| crystal | space group | functional | result |
|---|---|---|---|
| cubic Rb₂Pb₂O₃ | I2₁3 | DFT-r2SCAN | atomic volume 24.0 Å³ per atom |
| hexagonal HfNbB₄ | P6/mmm | DFT-r2SCAN | total magnetic moment per atom 0.00 Bohr magnetons per atom |